Simulation summary

1. bare Ir(111), recoil ejection of Ir from the surface, kick along the outward normal to the Ir atom, which has 9 Ir-Ir bonds to the surface and is outermost, 0.76 nm² cell at 0 K, one trajectory after a recoil of 9.783 eV: r2SCAN molecular dynamics restoring force on Ir at 16.89 fs 2.63 eV/Å, restoring force on Ir at 35.63 fs 3.04 eV/Å, restoring force on Ir at 52.81 fs 3.44 eV/Å, restoring force on Ir at 76.56 fs 3.65 eV/Å, restoring force on Ir at 106.38 fs 2.64 eV/Å, restoring force on Ir at 142.19 fs 1.60 eV/Å